Calculated properties

ωB97M-V//ωB97X-D3(BJ) predicts that gaseous WCl4(OiPr)2 (name: tetrachlorodiisopropoxotungsten) has a tungsten 5d content of the orbital containing the added electron in the relaxed negative ion of 66 %, a chlorine 3p content of the orbital containing the added electron in the relaxed negative ion of 30 % and an RMS orbital radius of the additional electron in the relaxed negative ion of 1.8 angstrom.